amorphous InGaZnO4, Ga atom (bonded to 4 O; 3.87 Å from the defect) at an O vacancy (charge 0; the missing O was bonded to 1 In and 3 Zn; nearest metals In at 1.5 Å, Zn at 2.0 Å, Zn at 2.1 Å, Zn at 2.2 Å and Ga at 3.9 Å)
functional: LAK on r2SCAN geometries
remark: such values missed their lab check; a learned potential made the glass
⁷¹Ga quadrupolar coupling constant C_Q: -9.7 MHz